Simulation summary

At the DFT-PBEsol level, GB diffusion of Zn in the Σ5 (210)[001] symmetric tilt GB of fcc Ir (remark: the same calculation in r2SCAN missed its lab check) shows an energy of Zn in the substitutional position above its ground-state configuration there of 0.00 eV, a relative energy of the substitutional Zn–vacancy pair on Ir sites, referenced to the most stable Zn state there of 1.11 eV and a Zn interstitial(cy) energy relative to the Zn ground-state configuration there of 0.73 eV.